Calculated properties

According to EV93, ordered Ba0.5Ca0.5Al2Se2Te2 [C222] (+0.75% uniaxial strain along [010]) has a calculated minimum direct energy gap of 2.707 eV.

At the r2SCAN+rVV10 level, PS2 [P-3m1] (on the lattice of AsS2) shows a calculated bandgap of 0.00 eV.

According to PBEsol, NiTi [P31m] (+2% uniaxial strain along [0001]) has an average transverse strain of -0.752 %.

According to rev-vdW-DF2, Sn3SSe3Te2 [P3m1] (P3m1 order with 12% unlike pairs) has a calculated bandgap of 0.00 eV.